Simulation summary

- 3R-AgScO2: r2SCAN+rVV10 total magnetic moment per atom 0.0 μB per atom
- Pt2In3 (P-3m1): PBE total magnetic moment per atom 0.0 μB per atom
- orthorhombic LaCoC (No. 63): r2SCAN+rVV10 total magnetic moment per atom 0.4 μB per atom
- trigonal Ga2CrO6 (No. 162): r2SCAN+rVV10 total magnetic moment per atom 0.0 μB per atom
- trigonal BaBiVO6 (No. 143): r2SCAN+U total magnetic moment per atom 0.0 μB per atom
- trigonal LaAl2Si2 (No. 164): r²SCAN total magnetic moment per atom 0.0 μB per atom
- monoclinic HgMoO4 (No. 15): r2SCAN+D4 total magnetic moment per atom 0.0 μB per atom
- orthorhombic TaNbMo (No. 42): r²SCAN total magnetic moment per atom 0.0 μB per atom